DFT results

Nb, (001) film, roughly 12 angstroms thick; DFT-PBE; length of lattice vector a: 3.310 Å; average nearest-neighbor distance ⟨d$_{NN}$⟩: 2.802 Å; separation of the outermost nuclei along the surface normal: 9.547 Å
InGaO3 in R32; DFT-PBEsol; length of lattice vector a: 5.284 Å; c lattice constant: 13.92 Å
rhombohedral GeSb$_2$SeTe$_3$ in R3m; rev-vdW-DF2; length of lattice vector a: 4.224 Å; c lattice constant: 40.42 Å; calculated density: 6.203 g/cm³; average nearest-neighbor distance ⟨d$_{NN}$⟩: 2.936 Å; average layer spacing d$_{avg}$: 13.47 Å
monoclinic MoW$_3$Te$_8$ in Pm; PBE+D3(BJ); length of lattice vector a: 6.277 Å; unit-cell parameter b: 3.487 Å; calculated density: 9.376 g/cm³; average nearest-neighbor distance ⟨d$_{NN}$⟩: 2.743 Å; interaxial angle β in the conventional cell: 90.92 °; mean nearest-neighbour (NN) distance of tellurium for a coordination number of 3: 2.761 Å
In2B2AsP3 in Pm; DFT-r2SCAN; length of lattice vector a: 6.444 Å; unit-cell parameter b: 3.719 Å; c lattice constant: 6.660 Å; interaxial angle β in the conventional cell: 108.8 °
orthorhombic NiPtGe$_2$ in Pmc2$_1$; DFT (LDA); length of lattice vector a: 3.527 Å; unit-cell parameter b: 5.928 Å; c lattice constant: 5.460 Å; calculated density: 11.61 g/cm³; average nearest-neighbor distance ⟨d$_{NN}$⟩: 2.372 Å; minimum atomic pair distance r$_{min}$: 2.354 Å
Al$_2$GeI$_2$, arsenic incorporated on the germanium sublattice in a sheet, on 1 of 7 sublattice sites; DFT-PBE; length of lattice vector a: 3.932 Å; separation of the outermost nuclei along the surface normal: 6.614 Å; mean dopant-site bond length (CN = 6): 2.660 Å; ΔA$_{atom}$/A$_{atom}$: 0.360 %
Pt6GaSn in P4/mmm, In substituting for Sn, 1 in 4; DFT-PBE; length of lattice vector a: 4.001 Å; c lattice constant: 7.992 Å; mean dopant-site bond length (CN = 12): 2.864 Å; volumetric strain based on volume per atom: -0.155 %
hexagonal Ti$_2$Zr$_3$Si$_3$ in P6$_3$/mcm; DFT-r2SCAN; length of lattice vector a: 7.796 Å; c lattice constant: 5.326 Å
Ni3TeO6 in R3, Nb substituting for Te, 1 in 4; DFT-r2SCAN (remark: not the ground state); length of lattice vector a: 5.082 Å; c lattice constant: 13.78 Å; mean dopant-site bond length (CN = 6): 2.005 Å; volumetric strain based on volume per atom: -0.670 %
hexagonal Rh in P6$_3$/mmc; DFT-PBEsol; length of lattice vector a: 2.676 Å; c lattice constant: 8.727 Å
Co, (001) film, roughly 10 angstroms thick; DFT-PBEsol; length of lattice vector a: 2.451 Å; average nearest-neighbor distance ⟨d$_{NN}$⟩: 2.418 Å; separation of the outermost nuclei along the surface normal: 8.576 Å